Q: What does hybrid DFT (HSE06) give for Au on Hf's site in HfZrO4 in Pc (net spin 1 μB at charge -2 and 0 μB at charge -3) (remark: it has rearranged away from the named sites; such values missed their lab check)?
A: The relaxation energy (charge -2, from the geometry of charge -3) is 1.70 eV and the relaxation energy (charge -3, from the geometry of charge -2) is 1.43 eV.

Task: estimate the RPBE on r²SCAN geometries result for Y_Ta substitutional defect in amorphous Ta₄₀W₃₅Si₂₅ (avg. over sites) (remark: not checked against measurements; a learned potential made the glass; only 2 sites gave a value).
Answer: substitution energy (against bulk Y and bulk Ta) 1.34 eV

Q: What does HISS give for aluminum on the arsenic site (Al_As) in cubic aluminum arsenide (μ_tot(q = 0) = 2 μB, μ_tot(q = -1) = 1 μB) (remark: such values missed their lab check)?
A: The emission width at 0 K (electron capture at charge 0) is 0.20 eV and the emission width at 0 K (hole capture at charge -1) is 0.21 eV.

Task: estimate the DD-r²SCAN result for Ti on Mg's site next to a vacancy of O in MgO in Fm-3m (in its lowest form at each charge) (remark: the supercell may bias an open shell's anisotropy; not checked against measurements).
Answer: lowest principal value of the elastic dipole (positive if it expands the crystal) (charge -1, Fermi level at the valence band top) 5.3 eV, middle principal value of the elastic dipole (positive if it expands the crystal) (charge -1, Fermi level at the valence band top) 11.3 eV and highest principal value of the elastic dipole (positive if it expands the crystal) (charge -1, Fermi level at the valence band top) 11.3 eV

Task: estimate the result of a mean-field microkinetic model on rev-vdW-DF2 (worse than guessing on published processes) for thermal ALD of CoSi2 on Co/Si-terminated CoSi2(110) from CoH(PF3)4, then SiH4 (doses: 10 Pa for 2 s then 100 Pa for 10 s, with 5 s purges) (remark: this model missed its lab check; growth from the precursor alone may be false; some by-products' volatility is assumed; no growth of CoSi2; that may be false, as this functional puts deposition too far uphill; not yet steady).
Answer: net Co growth per cycle (100 °C) 0.0071 atoms/nm² and net Si growth per cycle (100 °C) 0.014 atoms/nm²

Task: estimate the DD-r²SCAN result for a scandium vacancy defect (Vac_Sc) in cubic scandium(III) oxide in Ia3̄, no. 206 (Sc sublattice position coordinated by 6 O atoms, mean separation 2.12 Å, total spin magnetization 0 μB (charge state -1), 1 μB (charge state -2), metastable state of the -2 defect) (remark: one charge is never the lowest (negative U); a lower electronic state was found; such values missed their lab check).
Answer: vertical emission energy if radiative (electron capture at charge -1) 0.11 eV and vertical photoionization energy (hole release from charge -1) 6.60 eV

Q: What does rev-vdW-DF2 give for the reaction SiO* → O* + Si* on Si-terminated Mo3Si(110) precovered with 11.8 O per nm² (in-plane cell area 1.35 nm²) (remark: this method missed its lab check on clean surfaces' barriers; the surface itself rearranges; the layer rearranges into a higher form than its reference, and a lower one may exist; the layer has a lower arrangement that the search missed; the barrier may be too high, as the path starts above the reactants' lowest state; the saddle has no imaginary mode on a rigid slab)?
A: The activation barrier from the adsorbed reactant is 1.29 eV.

Task: estimate the hybrid DFT (HSE06) result for the phosphorus–scandium complex (P_Si–Sc_Si) in 4H-silicon carbide (4H polytype, charge +1, spin 1/2, on the quasi-cubic site of Si and the quasi-cubic site of Si, about C1 symmetry, nucleus: C with 4 Si at 1.88 to 1.90 Å, 2.8 Å from the atom with the most spin).
Answer: isotropic ¹³C hyperfine coupling a 11.3 MHz, axial ¹³C hyperfine coupling b (A∥ = a + 2b) 8.59 MHz, net spin on the atom (in its Voronoi cell) 0.075 electrons, net s spin on the atom (in its PAW sphere) 0.003 electrons and net p spin on the atom (in its PAW sphere) 0.046 electrons

Q: What does r²SCAN+rVV10 give for the etch step Br2(g) → Br (held as an anion, near the surface but with no covalent bond to it) + Br (on a further Si and its neighbour Si), with the surface's Si-Si parted (the first reaction of Br2 near the Si-Si chain bond of (*Si)(*SiH)2SiBr) on H/Si(110) at a coverage of one H on every top-layer Si atom (simulation cell of 1.25 nm²)?
A: The zero-point correction to the activation barrier (from the adsorbed state) is 0.00 eV, the zero-point correction to the transition-state energy (relative to the separated reactants) is 0.01 eV, the zero-point correction to the adsorption energy before reaction is 0.01 eV and the zero-point correction to the reaction energy (from the separated reactants to the product) is 0.02 eV.

Task: estimate the DFT-PBEsol result for a 2-atom W cluster on bare monoclinic WO3(001) (lowest form found, unreacted with the surface) (remark: the same calculation in r2SCAN+rVV10 missed its lab check; an atom lies within the surface; rests on an intact structure that is metastable against reacting with the surface).
Answer: energy per atom relative to the bulk metal 2.09 eV and binding energy per atom against free atoms (positive if bound) 7.05 eV

Task: estimate the HSE06 at r²SCAN's lattice result for the fluorine–fluorine complex (Fᵢ–Fᵢ) in wurtzite gallium(III) nitride in P6₃mc, no. 186 (charge -2, Cs symmetry, local vibrational mode: the highest of 3 found about its light atoms, shared by the defect's F and F, in a phonon gap) (remark: its lab check passed, but had no case like this).
Answer: harmonic wavenumber (72-site cell, one k-point) 460 cm-1

Task: estimate the r²SCAN+rVV10 result for Sb_6 on O-terminated TiN(111), O filling every site of the next N layer (most stable three-dimensional or standing geometry) (remark: an idealized termination).
Answer: shortest Sb-Sb distance within the cluster 2.80 Å, shortest distance to a surface O atom 2.12 Å, net Bader charge on the cluster 1.50 e, net Hirshfeld spin moment on the cluster 0.0 μB and adhesion energy against the free cluster frozen in this shape (positive if bound) 2.37 eV

Task: estimate the r²SCAN+rVV10 result for the reaction ZnEt* → Zn* + Et* (further dissociation; following ZnEt2 → ZnEt* + Et*; the grafted Zn is bonded to three W of the surface) on uncovered W(110) surface (A = 1.13 nm² per surface cell) (remark: not checked against measurements).
Answer: reaction energy -0.01 eV and reaction energy (to the product, at the best site found) -0.65 eV

Q: What does PBEsol on HSE06 geometries give for the lanthanum–titanium complex (La_Zr–Ti_Zr) in monoclinic zirconium oxide in P2₁/c, no. 14 (charge -2, spin 1/2, about C1 symmetry, nucleus: Ti with 7 O at 1.92 to 2.66 Å, part of the defect and with the most spin) (remark: not checked against measurements)?
A: The quadrupole coupling eQVzz/h of ⁴⁷Ti is -48.5 MHz.

Task: estimate the HSE06 on r²SCAN+rVV10 geometries result for the tetragonal phase of Hf₀.₅Zr₀.₅O₂ (space group P42/nmc) with N and F substituted on 3.12% and 3.12% of the anion sites, respectively (relaxed lattice parameters and positions (zero stress), one Hf₁₆Zr₁₆O₆₀N₂F₂ SQS, no configurational averaging) (remark: the same calculation in r2SCAN+rVV10 missed its lab check; the tetragonal cell is distorted, and is tetragonal only on average).
Answer: energy relative to the polar Pca21 phase 52.1 meV per formula unit

Task: estimate the hybrid DFT (HSE06) result for interstitial O near the Al₂SiO₅/GaN(0001) interface (1.3 Å into the GaN from interface 2, the N face, (000-1), of GaN against Al2SiO5, bonded to 4 Ga at charge +2, bonded to 3 Ga at charge -2) (remark: one site in one model).
Answer: net spin moment (charge state -1) 1 μB, length of the O atom's shortest bond, to Ga (charge state -1) 1.853 Å, intrinsic atomic orbital (IAO) charge of the O atom (charge state -1) -0.76 e and largest Hirshfeld spin of one atom, on N (charge state -1) 0.63 μB

Task: estimate the r²SCAN on HSE06 geometries result for the germanium–germanium complex (Ge_Al–Ge_Al) in wurtzite aluminum nitride in P6₃mc, no. 186 (charge +1, spin 1/2, about Cs symmetry, nucleus: Al with 4 N at 1.87 to 1.89 Å, 3.17 Å from the atom with the most spin, mean of 2 alike) (remark: this charge is never the stable one).
Answer: quadrupole coupling eQVzz/h of ²⁷Al -2.46 MHz and net spin on the atom (in its Voronoi cell) 0.002 electrons

Q: What does RPBE//rev-vdW-DF2 give for HCO adsorbed on Ru(10-15) precovered with 1.2 dmpd per nm² (1.69 nm² cell, dmpd: 2,4-dimethylpentadienyl) (remark: the same calculation in rev-vdW-DF2 missed its lab check on clean surfaces; the clean surface's cell may differ in width)?
A: The change in adsorption energy from the clean surface (positive if weaker) is -0.03 eV.

Task: estimate the DFT (r2SCAN) result for a Ga atom (bonded to 4 O; to 5 O without the defect; 3.78 Å from the defect) at interstitial H (charge -1; as a hydroxyl; nearest metals Ga at 2.3 Å, Zn at 2.5 Å, In at 2.6 Å, Ga at 3.1 Å and In at 3.1 Å) in non-crystalline In–Ga–Zn oxide with [In]:[Ga]:[Zn] = 2:3:1 (remark: not checked against measurements; a learned potential made the glass; metals trap two of the electrons, and in HSE06 such forms are almost never as stable as charge +1; includes a lasting rearrangement of the glass; without the cell's charged background, about 0.2 eV higher per unit of positive charge; with the core hole its sign may differ).
Answer: initial-state Ga 1s binding-energy shift (relative to its element's mean in the defect-free film) 0.03 eV and initial-state Ga 1s binding-energy shift (relative to the same atom without the defect) -0.06 eV

Task: estimate the HISS result for missing O atom near the interface of amorphous HfO₂ with amorphous Al₂O₃ (5.0 Å from interface 1 on the amorphous Al₂O₃ side) (remark: one site in one model; a metastable level in HSE06; includes a wider rearrangement of the stack; a lower state of another sort isn't counted; an unsure charge correction; a lower structure may be missing; the same calculation in HSE06 missed its lab check).
Answer: transition level above valence band of amorphous HfO2 (+2/+1) 4.53 eV

Task: estimate the DFT (r2SCAN) result for an O atom (bonded to 2 In; to 2 In and 1 Zn without the defect; 1.55 Å from the defect) at an O vacancy holding two H (charge +2; as one H on metal and a hydroxyl; the missing O was bonded to 2 In and 2 Zn; nearest metals Zn at 2.2 Å, In at 2.2 Å, Zn at 2.3 Å, In at 2.6 Å and In at 2.9 Å) in amorphous In-Zn-O with In:Zn = 2:1 (remark: such values missed their lab check; a learned potential made the glass; includes a lasting rearrangement of the glass).
Answer: quadrupole coupling C_Q of ¹⁷O 4.47 MHz and field-gradient asymmetry η 0.26

Q: What does HSE06 on r²SCAN+rVV10 geometries give for Zn-doped wurtzite BeO with Zn on 41.7% of cation sites (zero stress, one Be₂₈Zn₂₀O₄₈ SQS supercell, coherent switching path through the planar layered-hexagonal structure)?
A: The computed band gap (at the transition state) is 4.62 eV.

Q: What does r²SCAN+rVV10 give for the reaction Si-O + NH3 → Si-NH2 + H-O of one molecule with one Si-O bond in compacted amorphous SiO₂ (attack on the Si of an SiO4 unit at one 1.64 Å bond chosen for a low saddle point, leaving O shared by 2 Si with a bridging angle of 122°) (remark: this method missed its lab check on reaction energies; the glass is a bond-switching model)?
A: The free energy of reaction (each gas at 1 bar, 25 °C) is 0.49 eV, the free energy of reaction (each gas at 1 bar, 400 °C) is 1.10 eV and the free energy of reaction (each gas at 1 bar, 900 °C) is 1.86 eV.

Q: What does DD-r²SCAN give for platinum at an interstitial site (Ptᵢ) in zinc-blende gallium(III) arsenide (μ_tot(q = +1) = 1 μB, μ_tot(q = 0) = 0 μB) (remark: such values missed their lab check)?
A: The effective phonon energy (charge +1, along the +1/0 configuration coordinate) is 9 meV, the relaxation energy (charge 0, from the geometry of charge +1) is 0.25 eV, the Huang Rhys factor (charge 0, from the geometry of charge +1) is 24, the effective phonon energy (charge 0, along the +1/0 configuration coordinate) is 10 meV and the emission width at 0 K (electron capture at charge +1) is 0.11 eV.